Computed values

Task: estimate the r2SCAN with semicore states result for an O atom (bonded to 2 In and 2 Zn at 1.93 to 2.25 Å) in amorphous oxide with a metal composition of In:Ga:Zn = 2:1:3 (melt-quench model no. 6, without defects) (remark: such values missed their lab check; a learned potential made the glass; the sign means little, as η is near 1).
Answer: C_Q(¹⁷O) -2.37 MHz

Task: estimate the LAK on r2SCAN geometries result for an O atom (bonded to 4 In; 3.44 Å from the defect) at interstitial H (charge -1; as a hydroxyl; nearest metals In at 2.6 Å, In at 2.7 Å, In at 2.8 Å, In at 2.8 Å and In at 2.9 Å) in In2O3 in the amorphous state (remark: such values missed their lab check; a learned potential made the glass; metals trap two of the electrons, and in HSE06 such forms are almost never as stable as charge +1; includes a lasting rearrangement of the glass).
Answer: C_Q(¹⁷O) -3.28 MHz

Q: What does r²SCAN give for an O atom (bonded to 2 In and 1 Ga; 3.41 Å from the defect) at an O vacancy with one H 4.0 Å away (charge -1; as H on metal; the missing O was bonded to 1 In, 1 Ga and 1 Zn; the metals nearest to the vacant site are Ga at 1.4 Å, In at 1.7 Å, Zn at 2.2 Å, Zn at 3.3 Å and In at 3.5 Å) in amorphous InGaZnO4 (remark: such values missed their lab check; a learned potential made the glass; metals trap two of the electrons, and in HSE06 such forms are almost never as stable as charge +1)?
A: The C_Q(¹⁷O) is 3.87 MHz and the electric field gradient asymmetry parameter is 0.60.

Task: estimate the r²SCAN result for an O atom (bonded to 4 In; 3.90 Å from the defect) at an O vacancy (charge +2; the missing O was bonded to 4 In; nearest metals In at 2.5 Å, In at 2.6 Å, In at 2.7 Å, In at 2.8 Å and Ga at 2.9 Å) in amorphous In-Ga mixed oxide with a molar In-to-Ga ratio of 3:1 (remark: such values missed their lab check; a learned potential made the glass).
Answer: C_Q(¹⁷O) 2.70 MHz and electric field gradient asymmetry parameter 0.56

Q: What does r2SCAN with semicore states give for an O atom (bonded to 1 In and 3 Zn at 1.99 to 2.22 Å) in amorphous oxide with a metal composition of In:Ga:Zn = 4:1:1 (melt-quench model no. 5, without defects) (remark: such values missed their lab check; a learned potential made the glass)?
A: The C_Q(¹⁷O) is -1.78 MHz.

Q: What does HSE06 on r2SCAN geometries give for an O atom (bonded to 2 In and 2 Zn; 3.26 Å from the defect) at an O vacancy holding one H (charge +1; as H on metal; the missing O was bonded to 2 In, 1 Ga and 1 Zn; nearest metals Ga at 1.8 Å, Zn at 2.3 Å, In at 2.6 Å, In at 2.9 Å and In at 3.1 Å) in amorphous oxide with a metal composition of In:Ga:Zn = 3:1:1 (remark: such values missed their lab check; a learned potential made the glass)?
A: The C_Q(¹⁷O) is 2.41 MHz.

Task: estimate the HSE06 on r2SCAN geometries result for an O atom (bonded to 2 Ga and 1 Zn; 2.34 Å from the defect) at an O vacancy (charge +2; the missing O was bonded to 3 Ga; nearest metals Ga at 2.1 Å, Ga at 2.1 Å, Ga at 2.6 Å, Ga at 2.8 Å and Zn at 2.9 Å) in amorphous Ga-Zn oxide (Ga:Zn = 2:1) (remark: such values missed their lab check; a learned potential made the glass).
Answer: C_Q(¹⁷O) 5.82 MHz

Task: estimate the LAK on r2SCAN geometries result for an O atom (bonded to 3 Ga; 3.27 Å from the defect) at interstitial H (charge +1; as a hydroxyl; nearest metals Ga at 2.3 Å, Zn at 2.3 Å, Ga at 2.6 Å, Ga at 2.7 Å and Ga at 2.8 Å) in amorphous Ga-Zn oxide (Ga:Zn = 5:1) (remark: such values missed their lab check; a learned potential made the glass; includes a lasting rearrangement of the glass).
Answer: C_Q(¹⁷O) 4.00 MHz

Q: What does LAK on r2SCAN geometries give for an O atom (bonded to 3 Ga; 3.50 Å from the defect) at an O vacancy (charge +2; the missing O was bonded to 1 In, 2 Ga and 1 Zn; nearest metals In at 2.1 Å, Zn at 2.3 Å, Ga at 2.4 Å, Ga at 2.4 Å and In at 2.8 Å) in amorphous oxide with a metal composition of In:Ga:Zn = 1:3:2 (remark: such values missed their lab check; a learned potential made the glass)?
A: The C_Q(¹⁷O) is 4.52 MHz.

Task: estimate the LAK on r2SCAN geometries result for an O atom (bonded to 4 Ga at 1.92 to 2.07 Å) in Ga2O3 in the amorphous state (melt-quench model no. 6, without defects) (remark: such values missed their lab check; a learned potential made the glass).
Answer: C_Q(¹⁷O) 2.45 MHz

Q: What does HSE06 on r2SCAN geometries give for an O atom (bonded to 2 In and 1 Ga; 3.67 Å from the defect) at an O vacancy (charge +2; the missing O was bonded to 4 In; nearest metals In at 2.2 Å, In at 2.3 Å, In at 2.3 Å, In at 2.5 Å and In at 3.6 Å) in amorphous In-Ga mixed oxide with a molar In-to-Ga ratio of 2:1 (remark: such values missed their lab check; a learned potential made the glass)?
A: The C_Q(¹⁷O) is 3.65 MHz.

Task: estimate the LAK on r2SCAN geometries result for an O atom (bonded to 4 Zn; 3.68 Å from the defect) at an O vacancy holding two H (charge +2; as one H on metal and a hydroxyl; the missing O was bonded to 3 In and 1 Zn; nearest metals Zn at 1.9 Å, In at 2.1 Å, In at 2.2 Å, Ga at 3.7 Å and In at 3.8 Å) in amorphous oxide with a metal composition of In:Ga:Zn = 2:1:2 (remark: such values missed their lab check; a learned potential made the glass).
Answer: C_Q(¹⁷O) -1.58 MHz